Within DFT (r2SCAN), ordered CoCuAl0.5Ga0.5As [Pm] is found to have a density of states within about 0.2 eV of the Fermi level of 0.384 states/eV per atom.

Within DFT (LDA), NbPtS4 [C2/m] (at 1 GPa) is found to have a density of states within about 0.2 eV of the Fermi level of 0.613 states/eV per atom.